| Formula | Symmetry | Theory | Remark | Energy of mixing from Ti2Ge and Ti2Pb in the P63/mmc structure [meV/atom] |
|---|---|---|---|---|
| Ti8PbGe3 | Imm2 | r²SCAN+SOC | doubtful: it includes the strain energy of another functional's geometry | 22.20 |